First-principles data

Within r2SCAN, a neutral Hf vacancy in HfZrNi4 (space group F-43m) (24-atom cell) is found to have an average DOS within approximately ±0.4 eV of the Fermi level of 0.795 states/eV per atom.

Within GW (G0W0@HSE06), neutral yttrium on the scandium site (Y_Sc) in YScAlInN₄ (space group P2/m) (32-site supercell) is found to have a theoretical largest energy gap near the Fermi level of 2.611 eV and a theoretical HOMO-LUMO energy gap ΔE_HL of 2.611 eV.

Within HSE06, strontium substituting for cadmium (Sr_Cd) in cadmium cyanamide (CdCN₂) (space group R3̄m) (1/13 substitution) is found to have a theoretical largest energy gap near the Fermi level of 3.691 eV and a theoretical HOMO-LUMO energy gap ΔE_HL of 3.691 eV.

Within vdW-DF-cx, the (100) surface of LuCo2Ge2 (space group I4/mmm) (5.8 Å film) is found to have a theoretical band gap E_g of 0.00 eV.